TiAlO3 [R3m] by LDA+U+SOC => maximum site-projected spin moment 0.885 μB, largest magnitude of the atomic orbital moment μ_L 0.002 μB
Al5Pt2Ti [I4/mmm, No. 139] by MACE-MPA-0 (machine-learned potential) => ΔE_f -0.68 eV atom⁻¹